Simulation summary

Task: estimate the DFT (r2SCAN) result for painite (CaAl9ZrO15(BO3)).
Answer: bulk modulus 219 GPa

Q: What does r2SCAN+rVV10 give for orthorhombic Ba3TaSb3O [Pnma, #62]?
A: The lattice thermal conductivity in its best direction at 300 K by the Boltzmann equation in r2SCAN is 2.38 W/(m K).

Task: estimate the Boltzmann equation in the hybrid HSE06 result for α-BiB3O6 [C2].
Answer: share of the lattice thermal conductivity that is tunnelling between modes at 300 K by the Boltzmann equation in HSE06 6.99 %, ratio of the best direction's lattice thermal conductivity to the worst's at 300 K by the Boltzmann equation in HSE06 4.34, lattice thermal conductivity in its worst direction at 300 K by the Boltzmann equation in HSE06 1.50 W/(m K), mean width of the phonons, as a share of their frequency, in HSE06 at 300 K 4.6 % and mean lattice thermal conductivity in HSE06 at 300 K 3.71 W/(m K)

Q: What does DFT (r2SCAN) give for the (110) surface of tetragonal VAl [P4/mmm, #123]?
A: The work function is 4.36 eV.

Q: What does hybrid DFT (HSE06) give for tetragonal Ca4ZnO5 [I4, #79]?
A: The calculated least direct gap is 4.92 eV.

Q: What does DFT (r2SCAN) give for the (111) surface of tetragonal KBa2LaF8 [I4/mmm, #139]?
A: The surface energy is 0.45 J/m².

Q: What does hybrid DFT (HSE06) give for tetragonal CaC4O4 [I4/mcm, #140]?
A: The calculated band gap is 3.59 eV.

Task: estimate the time-dependent r2SCAN result for tetragonal SmTh3Pt12 [P4/mmm, #123].
Answer: main peak of electron energy loss by TDDFT 33.0 eV